Simulation summary

trigonal ordered Ba$_{0.5}$Ca$_{0.5}$CuSi [P$\bar{3}$m1] / PBEsol / elastic constant C$_{33}$: 72.98 GPa / elastic constant C$_{44}$: 33.19 GPa / VRH Poisson's ratio: 0.297 / speed of sound (longitudinal, polycrystalline): 4.688 km/s / polycrystalline transverse sound velocity: 2.518 km/s / θ$_D$^el: 299.2 K
hexagonal Ti$_4$AuC$_2$Sb [P$\bar{6}$m2] / PBEsol / elastic constant C$_{33}$: 290.4 GPa / elastic constant C$_{44}$: 59.35 GPa / VRH Poisson's ratio: 0.318 / speed of sound (longitudinal, polycrystalline): 5.646 km/s / polycrystalline transverse sound velocity: 2.915 km/s / θ$_D$^el: 403.1 K
tetragonal SrRh$_2$Ga$_2$ [P4/nmm] / PBEsol / elastic constant C$_{33}$: 146.5 GPa / elastic constant C$_{44}$: 35.98 GPa / VRH Poisson's ratio: 0.353 / speed of sound (longitudinal, polycrystalline): 4.475 km/s / polycrystalline transverse sound velocity: 2.130 km/s / θ$_D$^el: 269.1 K
tetragonal Sc$_2$NiAl$_4$Ge$_2$ [I4/mmm] / PBEsol / elastic constant C$_{33}$: 219.6 GPa / elastic constant C$_{44}$: 51.27 GPa / VRH Poisson's ratio: 0.251 / speed of sound (longitudinal, polycrystalline): 6.441 km/s / polycrystalline transverse sound velocity: 3.715 km/s / θ$_D$^el: 480.9 K
Y3Au2Ga [P4/mmm] / r2SCAN / elastic constant C$_{33}$: 125.3 GPa / elastic constant C$_{44}$: 40.25 GPa / VRH Poisson's ratio: 0.311 / speed of sound (longitudinal, polycrystalline): 3.884 km/s / polycrystalline transverse sound velocity: 2.034 km/s / θ$_D$^el: 238.2 K
trigonal Ni$_2$Cu$_7$ [P$\bar{3}$1m] / PBEsol / elastic constant C$_{33}$: 324.6 GPa / elastic constant C$_{44}$: 58.50 GPa / VRH Poisson's ratio: 0.333 / speed of sound (longitudinal, polycrystalline): 5.413 km/s / polycrystalline transverse sound velocity: 2.706 km/s / θ$_D$^el: 405.9 K
tetragonal SrFeRhP$_2$ [I$\bar{4}$m2] / PBEsol / elastic constant C$_{33}$: 101.4 GPa / elastic constant C$_{44}$: 39.50 GPa / VRH Poisson's ratio: 0.259 / speed of sound (longitudinal, polycrystalline): 5.341 km/s / polycrystalline transverse sound velocity: 3.047 km/s / θ$_D$^el: 392.2 K
tetragonal RhAu$_4$ [I4/m] / PBEsol / elastic constant C$_{33}$: 229.6 GPa / elastic constant C$_{44}$: 56.91 GPa / VRH Poisson's ratio: 0.396 / speed of sound (longitudinal, polycrystalline): 3.711 km/s / polycrystalline transverse sound velocity: 1.540 km/s / θ$_D$^el: 204.6 K
tetragonal Pd$_2$AgZn [P4/mmm] / HSE06 / elastic constant C$_{33}$: 147.4 GPa / elastic constant C$_{44}$: 74.55 GPa / VRH Poisson's ratio: 0.343
tetragonal Sc$_5$Rh$_4$Sn [P4/mmm] / PBEsol / elastic constant C$_{33}$: 182.1 GPa / elastic constant C$_{44}$: 45.88 GPa / VRH Poisson's ratio: 0.311 / speed of sound (longitudinal, polycrystalline): 5.142 km/s / polycrystalline transverse sound velocity: 2.693 km/s / θ$_D$^el: 346.1 K
rhombohedral Ti$_4$MoC$_5$ [R$\bar{3}$m] / HSE06 / elastic constant C$_{33}$: 575.0 GPa / elastic constant C$_{44}$: 216.5 GPa / VRH Poisson's ratio: 0.206
tetragonal Cs$_2$SnCl$_4$I$_2$ [I4/mmm] / PBEsol / elastic constant C$_{33}$: 12.00 GPa / elastic constant C$_{44}$: 6.44 GPa / maximum zone-centre phonon frequency ω$_{max}$ of the modelled cell: 274.4 1/cm / VRH Poisson's ratio: 0.294 / speed of sound (longitudinal, polycrystalline): 2.108 km/s / polycrystalline transverse sound velocity: 1.138 km/s
rhombohedral Ir$_2$PdSn$_4$ [R$\bar{3}$m] / PBEsol / elastic constant C$_{33}$: 224.6 GPa / elastic constant C$_{44}$: 65.20 GPa / VRH Poisson's ratio: 0.347 / speed of sound (longitudinal, polycrystalline): 4.181 km/s / polycrystalline transverse sound velocity: 2.021 km/s / θ$_D$^el: 247.9 K
Mo4Co3 [P6/mmm] / HSE03 / elastic constant C$_{33}$: 616.2 GPa / elastic constant C$_{44}$: 126.9 GPa / VRH Poisson's ratio: 0.344
tetragonal Mg$_2$Sc$_2$Ir$_4$B [I4/mmm] / PBEsol / elastic constant C$_{33}$: 238.4 GPa / elastic constant C$_{44}$: 31.17 GPa / VRH Poisson's ratio: 0.348 / speed of sound (longitudinal, polycrystalline): 4.572 km/s / polycrystalline transverse sound velocity: 2.206 km/s / θ$_D$^el: 299.9 K
rhombohedral ordered Mg$_{0.25}$Zn$_{0.75}$Rh [R$\bar{3}$m] / PBEsol / elastic constant C$_{33}$: 327.4 GPa / elastic constant C$_{44}$: 65.26 GPa / VRH Poisson's ratio: 0.313 / speed of sound (longitudinal, polycrystalline): 5.360 km/s / polycrystalline transverse sound velocity: 2.795 km/s / θ$_D$^el: 391.4 K